Computed values

zinc-blende SiGe in F-43m, B on Si's site next to interstitial F, an ordered alloy, charge -1, spin 1/2, about C3v symmetry, nucleus: Ge with 1 F at 2.20 Å and 3 Si at 2.36 Å, with the most spin by DD-PBE0 on HSE06 geometries (remark: this charge is never the stable one; probably depends on the cell's size; the isotropic part lacks core polarization) → isotropic ⁷³Ge hyperfine constant -49.8 MHz, anisotropic ⁷³Ge hyperfine coupling constant b (A∥ = a + 2b) -13.3 MHz
rutile germanium(IV) oxide in P4_2/mnm, No. 136, Ir substituting for Ge (Ir_Ge), charge +1, spin 1, about D2h symmetry, nucleus: Ge with 6 O at 1.85 to 1.92 Å, 2.94 Å from the atom with the most spin, mean of 2 alike by DD-PBE0 on HSE06 geometries (remark: the isotropic part lacks core polarization) → isotropic ⁷³Ge hyperfine constant 3.31 MHz, anisotropic ⁷³Ge hyperfine coupling constant b (A∥ = a + 2b) 0.06 MHz